Computed values

Within PBEsol, cubic ordered Zr0.75Ti0.25O2 in P-43m, #215 ((001)-plane biaxial strain: -1.2%) (remark: doubtful) is found to have a harmonic average of the effective mass of holes over crystal directions of 2.370 m_e.